Simulation summary

At the r2SCAN+rVV10 level, melt-quenched amorphous 90.7SiO2–9.3Li2O (mol%) (remark: a learned potential made the glass; this method failed its lab check; its conductivities tend to be low) shows a Allen-Feldman thermal conductivity at 300 K of 0.937 W/(m K) and a thermal diffusivity at 300 K of 0.523 mm²/s.
According to r2SCAN+rVV10, melt-quenched amorphous Hf0.5Ba0.24Si0.18Zr0.08O1.237N0.349 (remark: a learned potential made the glass; this method failed its lab check; its conductivities tend to be low) has a Allen-Feldman thermal conductivity at 300 K of 0.571 W/(m K) and a thermal diffusivity at 300 K of 0.273 mm²/s.
At the r2SCAN+rVV10 level, melt-quenched amorphous 68GeO2–32TiO2 (mol%) (remark: a learned potential made the glass; this method failed its lab check; its conductivities tend to be low) shows a Allen-Feldman thermal conductivity at 300 K of 0.723 W/(m K) and a thermal diffusivity at 300 K of 0.353 mm²/s.
According to r2SCAN+rVV10, melt-quenched amorphous 59.6ZnO–24.2In2O3–16.1SnO2 (mol%) (remark: a learned potential made the glass; this method failed its lab check; its conductivities tend to be low) has a Allen-Feldman thermal conductivity at 300 K of 0.806 W/(m K) and a thermal diffusivity at 300 K of 0.306 mm²/s.
According to r2SCAN+rVV10, melt-quenched amorphous Ga17Se55Te28 (remark: a learned potential made the glass; this method failed its lab check; its conductivities tend to be low) has a Allen-Feldman thermal conductivity at 300 K of 0.144 W/(m K) and a thermal diffusivity at 300 K of 0.111 mm²/s.
At the r2SCAN+rVV10 level, melt-quenched amorphous 80.2In2O3–19.8WO3 (mol%) (remark: a learned potential made the glass; this method failed its lab check; its conductivities tend to be low) shows a Allen-Feldman thermal conductivity at 300 K of 0.762 W/(m K) and a thermal diffusivity at 300 K of 0.311 mm²/s.
According to r2SCAN+rVV10, melt-quenched amorphous Ge23Se77 (remark: a learned potential made the glass; this method failed its lab check; its conductivities tend to be low) has a Allen-Feldman thermal conductivity at 300 K of 0.141 W/(m K) and a thermal diffusivity at 300 K of 0.111 mm²/s.
According to r2SCAN+rVV10, melt-quenched amorphous 78.7HfO2–12.4Al2O3–9ZrO2 (mol%) (remark: a learned potential made the glass; this method failed its lab check; its conductivities tend to be low) has a Allen-Feldman thermal conductivity at 300 K of 0.821 W/(m K) and a thermal diffusivity at 300 K of 0.325 mm²/s.
According to r2SCAN+rVV10, melt-quenched amorphous 62Ga2O3–38In2O3 (mol%) (remark: a learned potential made the glass; this method failed its lab check; its conductivities tend to be low) has a Allen-Feldman thermal conductivity at 300 K of 0.808 W/(m K) and a thermal diffusivity at 300 K of 0.319 mm²/s.
At the r2SCAN+rVV10 level, melt-quenched amorphous 52.6PbO–42.1BaO–5.3Bi2O3 (mol%) (remark: a learned potential made the glass; this method failed its lab check; its conductivities tend to be low) shows a Allen-Feldman thermal conductivity at 300 K of 0.334 W/(m K) and a thermal diffusivity at 300 K of 0.207 mm²/s.
According to r2SCAN+rVV10, melt-quenched amorphous Sb49Te29Se22 (remark: a learned potential made the glass; this method failed its lab check; its conductivities tend to be low) has a Allen-Feldman thermal conductivity at 300 K of 0.170 W/(m K) and a thermal diffusivity at 300 K of 0.138 mm²/s.
According to r2SCAN+rVV10, melt-quenched amorphous C67H33 (2.518 g/cc) (remark: a learned potential made the glass; the glass is under strong stress; this method failed its lab check; its conductivities tend to be low) has a Allen-Feldman thermal conductivity at 300 K of 1.65 W/(m K) and a thermal diffusivity at 300 K of 0.847 mm²/s.